First-principles data

Calculations on a (001) slab of AgLiCs$_2$Te$_2$ (space group P-4m2, No. 115) with r2SCAN+rVV10 yield a semilocal IP of 2.02 eV and an electron affinity E$_{ea}$ calculated with a semilocal XC functional of 0.38 eV.
Calculations on a (100) slab of NbTiYCsO$_6$F (space group P2$_1$, No. 4) with DFT-r2SCAN yield a semilocal IP of 7.20 eV and an electron affinity E$_{ea}$ calculated with a semilocal XC functional of 3.54 eV.
Calculations on a (10-1) slab of VAg$_2$KO$_4$ (space group C2/c, No. 15) (against: CdTe) with r2SCAN+rVV10 (remark: about 1.1 eV more on a face of like energy) yield a semilocal IP of 4.08 eV and an electron affinity E$_{ea}$ calculated with a semilocal XC functional of 2.07 eV.
With r2SCAN+rVV10, we obtain for a (0001) slab of MgCsSiTe$_3$ (space group P-31m, No. 162) a semilocal IP of 1.94 eV and an electron affinity E$_{ea}$ calculated with a semilocal XC functional of -0.17 eV.
Calculations on a (100) slab of PN$_2$H (space group P2$_1$2$_1$2$_1$, No. 19) (atoms: as cut) with DFT-r2SCAN yield a semilocal IP of 7.06 eV and an electron affinity E$_{ea}$ calculated with a semilocal XC functional of 1.66 eV.
Calculations on a (001) slab of Bi$_2$O$_8$Se$_2$ (space group C2/c, No. 15) with r2SCAN+rVV10 yield a semilocal IP of 8.82 eV and an electron affinity E$_{ea}$ calculated with a semilocal XC functional of 5.57 eV.
With r2SCAN+rVV10, we obtain for the (001) surface of AgIn2SbTe2 (space group I-4m2) (atoms: as cut) a semilocal IP of 3.87 eV and an electron affinity E$_{ea}$ calculated with a semilocal XC functional of 3.63 eV.
Calculations on the (100) surface of InVO2F4 (space group P2/c) with r2SCAN+rVV10 yield a semilocal IP of 8.58 eV and an electron affinity E$_{ea}$ calculated with a semilocal XC functional of 6.51 eV.
With r2SCAN+rVV10, we obtain for a (100) slab of MoNb$_5$Ag$_4$O$_{15}$F$_5$ (space group P1, No. 1) a semilocal IP of 8.38 eV and an electron affinity E$_{ea}$ calculated with a semilocal XC functional of 6.69 eV.
Calculations on the (111) surface of Sr2CO4 (space group Pnma) with r2SCAN+rVV10 (remark: about 0.4 eV less on a face of like energy) yield a semilocal IP of 5.35 eV and an electron affinity E$_{ea}$ calculated with a semilocal XC functional of -0.71 eV.
With r2SCAN+rVV10, we obtain for a (0001) slab of BeGe$_3$N$_3$F$_5$ (space group P-31m, No. 162) a semilocal IP of 10.79 eV and an electron affinity E$_{ea}$ calculated with a semilocal XC functional of 9.76 eV.
With r2SCAN+rVV10, we obtain for a (010) slab of Ga$_4$BiLi$_7$O$_{12}$ (space group Pmn2$_1$, No. 31) a semilocal IP of 6.51 eV and an electron affinity E$_{ea}$ calculated with a semilocal XC functional of 4.46 eV.
Calculations on a (11-2) slab of BiO$_5$As (space group C2/c, No. 15) with r2SCAN+rVV10 yield a semilocal IP of 7.71 eV and an electron affinity E$_{ea}$ calculated with a semilocal XC functional of 6.28 eV.
With r2SCAN+rVV10, we obtain for a (101) slab of AlSr$_3$O$_4$F (space group I4/mcm, No. 140) a semilocal IP of 5.35 eV and an electron affinity E$_{ea}$ calculated with a semilocal XC functional of 0.25 eV.
Calculations on a (001) slab of MoCaS$_4$ (space group C2/m, No. 12) with r2SCAN+rVV10 yield a semilocal IP of 6.75 eV and an electron affinity E$_{ea}$ calculated with a semilocal XC functional of 5.42 eV.
Calculations on a (0001) slab of Mo$_3$Na$_2$F$_{20}$ (space group P-3, No. 147) with r2SCAN+U+rVV10 yield a semilocal IP of 10.56 eV and an electron affinity E$_{ea}$ calculated with a semilocal XC functional of 7.99 eV.
With r2SCAN+rVV10, we obtain for the (001) surface of Rb2Li2SeS (space group P4mm) a semilocal IP of 2.56 eV and an electron affinity E$_{ea}$ calculated with a semilocal XC functional of -0.60 eV.
Calculations on a (101) slab of SnICl (space group Pnma, No. 62) with r2SCAN+rVV10 yield a semilocal IP of 6.11 eV and an electron affinity E$_{ea}$ calculated with a semilocal XC functional of 3.49 eV.
With r2SCAN+rVV10, we obtain for the (11-20) surface of MgGeO3 (space group R3c) (against: InP) a semilocal IP of 8.18 eV and an electron affinity E$_{ea}$ calculated with a semilocal XC functional of 4.58 eV.
With DFT-r2SCAN, we obtain for a (112) slab of orthorhombic AlGdO$_3$ (against: SiC) (remark: about 0.3 eV less on a face of like energy) a semilocal IP of 7.20 eV and an electron affinity E$_{ea}$ calculated with a semilocal XC functional of 2.37 eV.
With r2SCAN+rVV10, we obtain for a (001) slab of Ba$_2$Sr$_2$O$_7$ (space group P4/mmm, No. 123) (remark: the crystal distorts in a learned potential) a semilocal IP of 4.62 eV and an electron affinity E$_{ea}$ calculated with a semilocal XC functional of 2.24 eV.
Calculations on a (0001) slab of Cd2(OH)SCl (space group R-3m, #166) with r2SCAN+rVV10 yield a semilocal IP of 6.99 eV and an electron affinity E$_{ea}$ calculated with a semilocal XC functional of 5.73 eV.
Calculations on a (010) slab of Zr$_5$Bi$_2$O$_{13}$ (space group P2$_1$/c, No. 14) with DFT-r2SCAN yield a semilocal IP of 5.69 eV and an electron affinity E$_{ea}$ calculated with a semilocal XC functional of 2.75 eV.
Calculations on a (111) slab of La$_3$Si$_6$N$_{11}$ (space group P4bm, No. 100) with DFT-r2SCAN (remark: from the mean of two faces 1.3 eV apart) yield a semilocal IP of 5.00 eV and an electron affinity E$_{ea}$ calculated with a semilocal XC functional of 1.55 eV.